compound; system; functional; remark; trap level Et − Ev (0/−1) [eV]; trap depth Ec − Et (0/−1) [eV]
4H-SiC; magnesium-boron pair (Mg_Si–B_Si), kk configuration on Si sites, total magnetic moment 3 μ_B for q = 0 and 2 μ_B for q = -1, metastable configuration for q = -1; HSE06; the spin is unsure; 0.69; 2.45